First-principles data

Task: estimate the r2SCAN on HSE06 geometries result for a C–C defect pair (C_O–C_O) in monoclinic ZrO2 (charge +1, spin 1/2, on the O site with 3 Zr at a mean 2.09 Å and the O site with 3 Zr at a mean 2.09 Å, about C1 symmetry, nucleus: Zr with 5 O at 2.09 to 2.20 Å and 2 C at 2.24 to 2.33 Å, 2.33 Å from the atom with the most spin) (remark: hardly checked against measurements for such a metal; much of the isotropic part may be the PAW potential's error; the isotropic part is numerically unsure by about 3 MHz; the orbital term is left out, and may be large; the isotropic part lacks core polarization; in a test radical the isotropic part was over 25% off the all-electron value).
Answer: a_iso(⁹¹Zr) 17.2 MHz

Task: estimate the DD-PBE0 on HSE06 geometries result for a vacancy–Si defect pair (V_O–Si_Hf) in hafnium zirconium oxide (HfZrO4) (Pc) (polar orthorhombic phase, Hf and Zr in alternate (001) planes, charge -1, spin 1/2, on the O site with 2 Hf and 1 Zr at a mean 2.11 Å, about C1 symmetry, nucleus: Zr with 7 O at 2.09 to 2.29 Å, 3.12 Å from the atom with the most spin) (remark: the isotropic part is numerically unsure by about 3 MHz; the isotropic part lacks core polarization).
Answer: a_iso(⁹¹Zr) 16.3 MHz

Task: estimate the DD-PBE0 on HSE06 geometries result for a Zr–Y defect pair (Zr_Hf–Y_Hf) in o-HfO2 (Pca2_1) (charge 0, spin 1/2, about C1 symmetry, nucleus: Zr with 7 O at 2.04 to 2.25 Å, part of the defect, 4.38 Å from the atom with the most spin) (remark: the isotropic part is numerically unsure by about 3 MHz; the electron may be partly the host's own; the isotropic part lacks core polarization).
Answer: a_iso(⁹¹Zr) -0.20 MHz

Q: What does r2SCAN on HSE06 geometries give for a Zr–Zr defect pair (Zr_Al–Zr_Al) in wurtzite AlN (P6_3mc) (charge -1, spin 1/2, about Cs symmetry, nucleus: Zr with 5 N at 2.11 to 2.62 Å, part of the defect and with the most spin) (remark: hardly checked against measurements for such a metal; much of the isotropic part may be the PAW potential's error; the isotropic part is numerically unsure by about 3 MHz; the orbital term is left out, and may be large; the isotropic part lacks core polarization; in a test radical the isotropic part was over 25% off the all-electron value)?
A: The a_iso(⁹¹Zr) is -3.53 MHz.

Q: What does r2SCAN on HSE06 geometries give for a N–N defect pair (N_O–N_O) in ZrSiO4 (I4_1/amd) (charge -1, spin 1/2, about C1 symmetry, nucleus: Zr with 7 O at 2.13 to 2.30 Å and 1 N at 2.16 Å, 2.16 Å from the atom with the most spin) (remark: this charge is never the stable one; the isotropic part is numerically unsure by about 3 MHz; the isotropic part lacks core polarization; in a test radical the isotropic part was over 25% off the all-electron value)?
A: The a_iso(⁹¹Zr) is 13.6 MHz.